Simulation summary

Calculations on a neutral antimony vacancy (next to 3 Al and 1 Ga) in GaAl$_{2}$Sb$_{3}$ [No. 156] (simulation box of 24 atoms) with PW91 (remark: doubtful) yield a M$_{tot}$ per cell of 0.216 μB and a maximum spin magnetic moment on a single atom of 0.052 μB.

With PBE, we obtain for a neutral Tl vacancy in Tl2SiF6 [Fm-3m] (36-atom cell) a M$_{tot}$ per cell of 0.999 μB and a maximum spin magnetic moment on a single atom of 0.444 μB.

With rev-vdW-DF2, we obtain for hydrogen replacing oxygen (site 2 of 3) in molybdenum trioxide-II (1-in-24 replacement) (remark: doubtful: the moment doesn't fit the electron count, so bands are partly filled on this k-mesh) a M$_{tot}$ per cell of 0.554 μB and a maximum spin magnetic moment on a single atom of 0.132 μB.

Calculations on titanium replacing gallium (next to 4 Sb) in In$_{2}$Ga$_{2}$AsSb$_{3}$ [No. 1] (1-in-8 replacement) with PBEsol0 (remark: doubtful) yield a M$_{tot}$ per cell of 1 μB and a maximum spin magnetic moment on a single atom of 0.061 μB.

Calculations on a neutral niobium vacancy in TaNb$_{2}$N$_{3}$ [No. 155] (24-atom simulation cell, -1% equibiaxial strain parallel to (0001)) with PBE yield a M$_{tot}$ per cell of 1.013 μB and a maximum spin magnetic moment on a single atom of 0.140 μB.

Calculations on a neutral cadmium vacancy in MgCdZnTe$_{3}$ [No. 156] (simulation box of 24 atoms) with BLYP (remark: doubtful: the moment doesn't fit the electron count, so bands are partly filled on this k-mesh) yield a M$_{tot}$ per cell of 0.778 μB and a maximum spin magnetic moment on a single atom of 0.081 μB.

With PBE+D3(BJ), we obtain for a neutral Li interstitial in SrIn2P2 [P63/mmc] (30-atom cell) (remark: doubtful) a M$_{tot}$ per cell of 0.215 μB and a maximum spin magnetic moment on a single atom of 0.005 μB.

With PBEsol, we obtain for nitrogen replacing oxygen (next to 2 Sn) in Ba$_{3}$Ti$_{2}$SnO$_{9}$ [No. 35] (5.56% N doping) a M$_{tot}$ per cell of 1 μB and a maximum spin magnetic moment on a single atom of 0.503 μB.

With PBE, we obtain for tellurium replacing bromine in cubic rubidium hexabromostannate (16.7% Te doping) a M$_{tot}$ per cell of 1 μB and a maximum spin magnetic moment on a single atom of 0.352 μB.

With PBE, we obtain for germanium replacing arsenic (site 2 of 3) in InAlPAs [No. 6] (1-in-6 replacement) (remark: doubtful) a M$_{tot}$ per cell of 0.403 μB and a maximum spin magnetic moment on a single atom of 0.034 μB.

With r2SCAN+D3(BJ), we obtain for a neutral indium vacancy in InGaS$_{2}$ [No. 187] (simulation box of 32 atoms) (remark: doubtful: the moment doesn't fit the electron count, so bands are partly filled on this k-mesh) a M$_{tot}$ per cell of 0.556 μB and a maximum spin magnetic moment on a single atom of 0.031 μB.

With r2SCAN+rVV10, we obtain for lead replacing gold (site 1 of 2) in Cs$_{4}$AgAu$_{3}$O$_{4}$ [No. 42] (1-in-9 replacement) a M$_{tot}$ per cell of 1 μB and a maximum spin magnetic moment on a single atom of 0.048 μB.